First-principles data

| formula | symmetry | case | functional | remark | result |
|---|---|---|---|---|---|
| monoclinic ZrO2 | P21/c | Cl on O's site, on the O site with 3 Zr neighbours at a mean 2.09 Å, net spin 0 μB at charge +3 and 1 μB at charge +2, in a metastable form at charge +2 | HISS | it has rearranged away from the named sites; the same atoms are lower as another defect; one charge is never the lowest (negative U); this method missed its lab check | trap level E_t − E_v (+3/+2) 1.17 eV; trap depth E_c − E_t (+3/+2) 4.97 eV |
| aluminium nitride | - | Ca replacing Al paired with C replacing N, lowest-energy structure taken separately for each charge | DD-r²SCAN | its two charges lie on unlike sites or axes; not checked against measurements | trap level E_t − E_v (0/-1) 1.82 eV; pressure coefficient of ε(0/-1) − E_V 7 meV/GPa; pressure coefficient of the (0/-1) transition level relative to the conduction band, as depth below the CBM 37 meV/GPa |